DFT results

La₃AlC (No. 221) (+1.5% biaxial strain in the (001) plane) was studied in PBEsol, where its computed bandgap energy equals 0.00 eV.
Within WC, Mn₂Ag₄GaSi (No. 166) is found to have a net spin moment of 1.03 μB per atom.
Ti₂SiGe (No. 47) was studied in r2SCAN, where its ΔH_f equals -0.49 eV per atom.
In₄Ga₂P₃As₃ (No. 8) (-1.5% biaxial strain in the (001) plane) was studied in LDA, where its lattice parameter along the a axis equals 17.61 Å, its unit cell dimension b equals 4.027 Å, its cell parameter along the c axis equals 8.261 Å, its ρ equals 5.331 g cm⁻³, its mean NN distance equals 2.452 Å and its shortest As–neighbor distance in the first coordination shell equals 2.426 Å.
Within PBEsol, Ag₂CuSn (No. 31) (at 15 GPa) is found to have a lattice parameter along the a axis of 4.469 Å, a unit cell dimension b of 4.821 Å, a cell parameter along the c axis of 5.618 Å, a ρ of 10.92 g cm⁻³, a mean NN distance of 2.723 Å and a shortest Sn–neighbor distance in the first coordination shell of 2.718 Å.
Al₄TeSe₂S (No. 156) (+0.8% uniaxial strain along [1-100]) was studied in PBE+D3(BJ), where its mean lateral strain ε_lat equals -0.180 %.
InGaSb₂ (No. 156) (-1% uniaxial strain along [11-20]) was studied in PBE+D3, where its lowest optical-branch frequency at the BZ center (negative for an imaginary mode) equals 59.15 cm⁻¹.
SnPtS₃Se (No. 156) (-0.8% biaxial strain in the (0001) plane) was studied in PBE+D3(BJ), where its computed bandgap energy equals 0.63 eV.